CuAgZnSiSTe₃ (#1), +1.6% biaxial strain parallel to (001), zero out-of-plane strain / HSE / mean nearest-neighbour (NN) spacing: 2.428 angstrom / shortest bond length from Ag to its first coordination sphere: 2.565 angstrom / distance from silver to the furthest atom in its first coordination sphere: 2.798 angstrom
MgAu₅As (#123), using the MgPt₅As cell parameters / r²SCAN / mean nearest-neighbour (NN) spacing: 2.621 angstrom / Au-site bond distance averaged over the first neighbor shell: 2.779 angstrom